HSE predicts that Mg on Sn's site in rutile SnO2 (P42/mnm) (charge +1, spin 3/2, about Cs symmetry, nucleus: Sn with 6 O at 2.02 to 2.20 Å, 2.2 Å from the atom with the most spin, mean of 2 alike) (remark: a lower, rearranged state exists; the ground state is unsure; the isotropic part lacks core polarization) has a Fermi contact term of the ¹¹⁹Sn hyperfine interaction of 42.2 MHz and an anisotropic part (A∥ − a)/2 of the ¹¹⁹Sn hyperfine interaction of 1.89 MHz.